DFT results

formula; symmetry; functional; average Bader volume of Cd [Å3]; average Bader volume of C [Å3]; average Bader volume of N [Å3]; average Bader volume of H [Å3]; average Bader volume of Cl [Å3]
C3H5CdCl3N2; C2/c; r²SCAN+rVV10; 15.8; 11.2; 12.3; 4.7; 30.8